{"compound": "TiNb2Cu", "space_group": "P4mm", "method": "hybrid DFT (HSE06)", "computed energy gap [eV]": 0.00}